- V_O + H near the interface of a-ZrO2 on a-SiO2, in the amorphous ZrO2, 0.3 Å away from interface 1: r²SCAN (remark: one site in one model; the passivant doesn't stay bonded at the defect; includes a wider rearrangement of the stack; the same calculation in HSE06 missed its lab check) trap energy E_T − E_V for the +3/+1 transition, with respect to the a-ZrO2 valence band 1.94 eV
- the reaction SiH3Cl* → SiH2Cl* + H* on Si-terminated TaSi2(10-12) precovered with 6.5 I per nm², 1.53 nm² cell: rev-vdW-DF2 (remark: this method missed its lab check on clean surfaces' barriers; the surface itself rearranges; an adsorbed state may be short-lived; the barrier may be far too high, as the path may not begin at the reactant's lowest pose; the layer rearranges into a higher form than its reference, and a lower one may exist; the search may have missed a lower arrangement of the layer; getting through the layer probably has a higher barrier) forward barrier E_a,fwd, referenced to the adsorbed reactant 0.97 eV, E_a of the reverse step, with the products adsorbed apart as the reference 0.16 eV